Computed values

Task: estimate the HSE result for Nd₃FeO₆ (Cmc2₁, #36) (remark: 4f levels left out).
Answer: calculated lowest direct bandgap 4.70 eV

Task: estimate the HSE result for La₇Ga₁₆RuO₃₆ (P1, #1).
Answer: calculated lowest direct bandgap 2.63 eV